DFT results

The etch step Cl(g) → Cl (on its neighbour Si), with none of the surface's bonds parted (the first reaction of Cl• near the Si-Si back bond of (*GeCl)(*Si)2SiCl) on Si0.5Ge0.5(100)-(2×1) with one Cl per dimer atom (near the site: one Si atom starts bonded to Si at 2.35, Ge at 2.38, Ge at 2.40, Ge at 2.40 Å, 1.22 nm² cell) was studied in RPBE//r²SCAN+rVV10 (remark: not checked against measurements; its electronic state is in doubt; one random arrangement of the alloy; without the halogen atom's spin-orbit coupling), where its reaction energy referenced to the separated reactants equals -1.22 eV.
the reaction Ni(iPr-amd)* → Ni* + iPr-amd* on Al-terminated NiAl(100) (iPr-amd: N,N'-diisopropylacetamidinate) was studied in r²SCAN+rVV10//rev-vdW-DF2 (remark: this method puts whole depositions too far uphill), where its reaction energy E_rxn, non-interacting separate adsorbates equals -0.14 eV.
Me-amd* → CH3NC(CH3)NCH2* + H* on Al/Ru-terminated RuAl(110) (Me-amd: N,N'-dimethylacetamidinate) was studied in rev-vdW-DF2 (remark: not checked against measurements), where its reaction energy E_rxn, non-interacting separate adsorbates equals -0.46 eV.
the reaction AlH(iPr-amd)* → Al(iPr-amd)* + H* on Al-terminated Ni2Al3(10-11) (iPr-amd: N,N'-diisopropylacetamidinate) was studied in RPBE//rev-vdW-DF2 (remark: this method puts whole depositions too far uphill), where its reaction energy E_rxn, non-interacting separate adsorbates equals 0.30 eV.